Computed values

Crystal & System & Method & Remark & Result \\
\hline
the aqueous reaction SiH2(CH3)2 + H2O → SiH(OH)(CH3)2 + H2 & undissociated molecules at 1 mol/L in pure water, no explicit solvent & ωB97M-V/SMD//B3LYP-D4 & checked against only a few measurements & Gibbs energy of reaction at 25 °C -73.4 kJ/mol; electronic energy of reaction -60.0 kJ/mol \\
NH₂OH + Ge(GeH₃)₄ → Ge(GeH₃)₃(ONH₂) + GeH₄ (in water) & undissociated molecules at 1 mol/L in pure water, no explicit solvent & PBE0-D3(BJ)/SMD//B3LYP-D4 & checked against only a few measurements & Gibbs energy of reaction at 25 °C 40.6 kJ/mol \\
aqueous reaction H₂O₂ + Si(OH)₃(Si(GeH₃)(SiH₃)₂) → H₂O + Si(OH)₃(OSi(GeH₃)(SiH₃)₂) & undissociated molecules at 1 mol/L in pure water, no explicit solvent & ωB97M-V/SMD//B3LYP-D4 & checked against only a few measurements & Gibbs energy of reaction at 25 °C -512.8 kJ/mol; electronic energy of reaction -526.6 kJ/mol \\
the aqueous reaction CH3C(O)OOH + [SiF3(SiH2BH3)]⁻ → CH3COOH + [SiF3(OSiH2BH3)]⁻ & undissociated molecules at 1 mol/L in pure water, no explicit solvent & r²SCAN-D4/SMD//B3LYP-D4 & checked against only a few measurements & Gibbs energy of reaction at 25 °C -512.0 kJ/mol \\
aqueous process yielding Si(OH)₂(CH₃)(OC(O)(CH₃)) + SiH₃(OH) from CH₃COOH + Si(OH)₂(CH₃)(OSiH₃) & undissociated molecules at 1 mol/L in pure water, no explicit solvent & LC-ωPBE-D3(BJ)/SMD//B3LYP-D4 & checked against only a few measurements & Gibbs energy of reaction at 25 °C 24.1 kJ/mol \\
H₂O + SiF₂(OH)(GeH₃) → SiF₂(OH)₂ + GeH₄ (in water) & undissociated molecules at 1 mol/L in pure water, no explicit solvent & r²SCAN-D4/SMD//B3LYP-D4 & checked against only a few measurements & Gibbs energy of reaction at 25 °C -109.6 kJ/mol \\
aqueous reaction H2O + H16Ge10 (SMILES [GeH2]1[GeH]2[GeH2][GeH]3[GeH2][GeH]1[GeH2][GeH]([GeH2]2)[GeH2]3) → H18Ge10O (SMILES [OH][GeH2][GeH]1[GeH2][GeH]2[GeH2][GeH2][GeH2][GeH]([GeH2]1)[GeH2]2) & undissociated molecules at 1 mol/L in pure water, no explicit solvent & LC-ωPBE-D3(BJ)/SMD//B3LYP-D4 & checked against only a few measurements & Gibbs energy of reaction at 25 °C 52.6 kJ/mol \\
aqueous reaction H4F2N2Si2 (SMILES F[Si]1(F)N[SiH2]N1) + H3PO4 → SiF2(NHSiH2NH2)(OP(O)(OH)2) & undissociated molecules at 1 mol/L in pure water, no explicit solvent & PBE0-D3(BJ)/SMD//B3LYP-D4 & checked against only a few measurements & Gibbs energy of reaction at 25 °C -115.4 kJ/mol \\
NH₂OH + GeH(SiH₃)₃ → GeH(ONH₂)(SiH₃)₂ + SiH₄ (in water) & undissociated molecules at 1 mol/L in pure water, no explicit solvent & ωB97M-V/SMD//B3LYP-D4 & checked against only a few measurements & Gibbs energy of reaction at 25 °C 10.7 kJ/mol; electronic energy of reaction 18.0 kJ/mol \\
the aqueous reaction HF + Ti(OH)3(OTiF2(OH)) → TiF3(OH) + Ti(OH)4 & undissociated molecules at 1 mol/L in pure water, no explicit solvent & PBE0-D3(BJ)/SMD//B3LYP-D4 & checked against only a few measurements; the continuum hydrates HF too weakly & Gibbs energy of reaction at 25 °C -19.0 kJ/mol \\
the aqueous reaction HCl + Al(OH)2(OAlCl2(H2O))(H2O) → AlCl3(H2O) + Al(OH)3(H2O) & undissociated molecules at 1 mol/L in pure water, no explicit solvent & ωB97M-V/SMD//B3LYP-D4 & checked against only a few measurements & Gibbs energy of reaction at 25 °C 11.7 kJ/mol; electronic energy of reaction 22.1 kJ/mol \\
SiF₃(NHBH₂) + HF → BH₂(NH₂) + SiF₄ (in water) & undissociated molecules at 1 mol/L in pure water, no explicit solvent & DLPNO-CCSD(T)/CBS//B3LYP-D4 plus ωB97M-V/SMD solvation & checked against only a few measurements; the continuum hydrates HF too weakly & Gibbs energy of reaction at 25 °C -69.1 kJ/mol \\